Computed values

crystal & symmetry & case & measured & theory & remark & result \\
\hline
NbVO4 & C2/m & - & - & r2SCAN+U & - & bulk elastic modulus 178 GPa \\
Cs2TlInAs2 & Ibam & (130) surface plane & - & r2SCAN+rVV10 & may be polar & surface energy γ 0.3 J m⁻² \\
LiTaCo2 & Fm-3m & - & - & r²SCAN & - & mass density 10.15 g/cm^3; ΔE vs. competing phases 126 meV per atom; E_coh per atom 4.72 eV/atom; electronic density of states at the Fermi level N(E_F) 0.34 per eV per atom \\
NiCu11Al8 & R-3m & - & - & r2SCAN, from the optical spectrum & - & conduction-electron plasma energy 7.19 eV \\
W6O15N & Pm & wavelength: 555, thickness: 200 & - & r²SCAN & - & minimum plasma energy over polarizations 0.77 eV; ratio of the second-largest to the largest principal plasma energy 0.62; width of the transparency window above the lowest plasmon 1.07 eV; optical reflectance for 555 nm light 20 %; quasi-static Q_LSPR (−ε_1/ε_2) at 555 nm 0.00; CIELAB lightness 54 \\
Mn2FeSi6 & P4/mmm & double counting: fixed, bands: r2scan, kelvin: 600, wavelength: 5000 & - & r2SCAN+DMFT at 600 K with a fixed double counting & - & E_g from paramagnetic DMFT optics 0.0 eV; DMFT-calculated reflectivity R at λ = 5000 nm 84 %; optical absorption coefficient α at λ = 5000 nm (DMFT) 23.0 per μm; DMFT optical spectral weight below 0.5 eV relative to band theory 80 %; share of incident solar energy absorbed by a flat surface in DMFT 57 %; T_vis of a 10 nm metal film from DMFT 32 % \\
AgCuO2 & P2_1/c & (110) surface plane & - & r²SCAN & - & surface energy γ 0.9 J m⁻² \\
Tl2W3Te7I6 & P31m & (0001) surface plane & - & r2SCAN+rVV10 & may be polar & surface energy γ 0.1 J m⁻² \\
Tl2CdSiTe4 & I-42m & - & - & HSE & - & calculated electronic band gap 1.2 eV \\
chalcopyrite BeSiAs2 & - & - & - & r2SCANh & - & calculated minimum direct band gap 1.77 eV; mass density 4.12 g/cm^3; ΔE vs. competing phases -123 meV per atom \\
Ca4Ta2O9 & P-3c1 & (0001) surface plane & - & r²SCAN & - & ionization potential (IP) 4.0 eV \\
calcite-type scandium orthoborate & - & - & linear thermal expansion coefficient 9.72 10⁻⁶/K (calcite type, along c, 298 K) & r²SCAN & - & fraction of the positive contribution to thermal expansion canceled by modes with negative Grüneisen parameters at 300 K (r2SCAN) 4 %; α_V/3 at 300 K (r2SCAN, full QHA) 5.1 ppm/°C \\
SrCuAsH & P4/nmm & - & - & r2SCAN+rVV10 & - & minimum plasma energy over polarizations 1.88 eV; ratio of the second-largest to the largest principal plasma energy 1; solar absorptivity of a planar surface 59 %; visible light transmittance of a film 10 nm thick 68 %; quasi-static Q_LSPR (−ε_1/ε_2) at 1064 nm 5.24; optical reflectance for 1064 nm light 80 % \\
TiTeCl3F5 & Cm & - & - & r2SCAN+D3 & - & mass density 3.46 g/cm^3; ΔE vs. competing phases 33 meV per atom \\
Al2VS4 & R-3m & - & - & r2SCAN+rVV10 & - & bulk elastic modulus 41 GPa \\
tetraarsenic trisulfide & R3m & - & - & r2SCAN+rVV10 & - & lattice energy (E_latt) 105.7 kJ mol⁻¹ \\